| compound | symmetry | theory | result |
|---|---|---|---|
| ZnGaAl2 | No. 194 | r2SCAN meta-GGA | bulk resistivity times mean free path along the axis where the product is largest 7.71 ×10⁻¹⁶ Ω m² |
| MgNi2Cu3 | P6/mmm | r2SCAN meta-GGA | bulk resistivity times mean free path along the axis where the product is largest 13.6 ×10⁻¹⁶ Ω m² |
| Ti6ZnIn5 | No. 65 | r2SCAN meta-GGA | bulk resistivity times mean free path along the axis where the product is largest 59.5 ×10⁻¹⁶ Ω m²; degree of spin polarization of the current -22 % |
| La6PTe3S2 | No. 12 | r2SCAN+rVV10 | bulk resistivity times mean free path along the axis where the product is largest 65.5 ×10⁻¹⁶ Ω m² |